Simulation summary

Nb2Co3Al (P4/mmm), under biaxial strain of +3% in the (110) plane | MACE-MPA-0 (machine-learned potential) | volume 13.8 Å³ per atom